Simulation summary

According to r2SCAN, IrLaH6 (space group R-3m) (-2.4% isotropic strain within the (11-20) plane) has a lowest q = 0 optical phonon frequency ν_opt (minus sign if imaginary) of 77.35 cm⁻¹, an average high-frequency dielectric constant of 6.323 and a direction-averaged n(0) of 2.515.
According to r2SCAN, Mg3Y3Zn2Al (space group P-62m) has a formation energy per atom of -0.31 eV per atom.
According to HISS, Pb3GeSi6 (space group R3m) has a V/N of 25.2 Å3/atom.
According to PBEsol, GaTa6Sb (space group Pm-3) has a V/N of 17.5 Å3/atom.
According to PBEsol, BiInCdSe (space group R3m) has a V/N of 33.1 Å3/atom.
At the MS-B86bl level, tin(IV) oxide (SnO2) (space group Pnma) shows a formation energy per atom of -1.40 eV per atom. In experiments on SnO2 (rutile, P42/mnm), the formation enthalpy is -138.8 kcal/mol, or -2.006 eV/atom.
At the r2SCAN level, SnPb5Si2 (space group I-4) shows a density ρ of 7.239 g cm⁻³, an average nearest-neighbor distance ⟨d_NN⟩ of 2.767 Å, a lattice constant a of 6.547 Å, a unit cell dimension c of 12.96 Å and an average Pb-site bond length (4 nearest neighbors) of 2.861 Å.
According to r2SCAN, ordered Ga0.75Al0.25P0.75Sb0.25 (space group Amm2) has a lowest q = 0 optical phonon frequency ν_opt (minus sign if imaginary) of 60.16 cm⁻¹, a mean phonon thermal conductivity κ_ph at a temperature of 300 K of 28.51 W/m-K and a κ_l,avg (300 K, no isotope scattering) of 29.34 W/m-K.
According to PET-MAD-S 1.6 (machine-learned potential), Ca2PoTe (space group P4/mmm) has a V/N of 33.6 Å3/atom.
At the PBEsol+DMFT level, VTlCs2Se4 (space group I-42m) shows a computed band gap of 1.46 eV.
According to HISS, SnTiS4 (space group P3m1) (-3% (0001) biaxial strain, out-of-plane dimension fixed) has a computed band gap of 1.25 eV.
At the LDA level, Al2InAsP2 (space group P3m1) shows a speed of sound (shear waves, polycrystal) of 3.282 km/s and a Debye characteristic temperature from elastic data of 386.4 K.